We ran r2SCAN on Ti4RuGe in P-3m1 (remark: the magnetic order is undecided) and found that its net magnetic moment is 0.0 μB per atom.